Calculated properties

Within DFT-r2SCAN, ZrTi2Al (space group Amm2) is found to have a shortest Ti–Ti bond length of 2.82 Å, a minimum titanium–aluminum bond distance d$_{min}$ of 2.89 Å and a minimum zirconium–titanium bond distance d$_{min}$ of 2.90 Å.
K4CuZn3F12 (space group Im-3m) was studied in DFT-r2SCAN, where its minimum copper–fluorine bond distance d$_{min}$ equals 2.02 Å, its minimum zinc–fluorine bond distance d$_{min}$ equals 2.02 Å and its minimum potassium–fluorine bond distance d$_{min}$ equals 2.86 Å.
SrLa$_2$Rh (space group R3m, No. 160) was studied in DFT-r2SCAN, where its minimum lanthanum–rhodium bond distance d$_{min}$ equals 2.86 Å and its shortest Sr–Sr bond length equals 4.21 Å.
Within r2SCAN+rVV10, PdSCl2 (space group P-1) is found to have a minimum sulfur–chlorine bond distance d$_{min}$ of 2.06 Å, a minimum palladium–sulfur bond distance d$_{min}$ of 2.27 Å and a minimum palladium–chlorine bond distance d$_{min}$ of 2.39 Å.